Computed values

amorphous InGaZnO4 with 6.9 OH per nm², O atom (in C6H15O3Ti; bonded to H and Ti; accepting an H bond from O) of the adsorbed product of the step O-Ti(OiPr)3* + H2O → O-Ti(OH)(OiPr)2* + iPrOH (earlier: Ti(OiPr)4 binds at O-H and loses OiPr as iPrOH), coverage 0.86 per nm²; r2SCAN+rVV10 (remark: one small patch, and a learned potential made the glass; the surface is metastable, as it has a lower form; the product may have lower forms); interatomic distance between bonded O and H atoms 0.96 Å; interatomic distance between bonded O and Ti atoms 1.92 Å; r(H···A) as hydrogen-bond acceptor from O–H 1.74 Å; height h above the top non-H atom of the adsorbate-free slab -0.8 Å